Computed values

When the (11-20) CsLuS2 surface (space group R-3m, no. 166) (4.0 Å thin film) is calculated with r2SCAN, the electron affinity is 1.82 eV.
When a sheet of Sb2SeTe2 (space group R3m) (1 layer) is calculated with PBE+D3(BJ) (remark: doubtful), the electron affinity is 4.54 eV.
When the (001) surface of diamond-cubic Ge (space group Fd-3m) (8.6 Å film, hydrogen-capped) is calculated with HSEsol, the electron affinity is 3.40 eV.
We ran PBE+D3(BJ) on a free-standing 2D crystal of ordered WS1.5Se0.5 (space group Pmn21, no. 31) (2 layers thick) (remark: doubtful) and found that its electron affinity is 4.33 eV.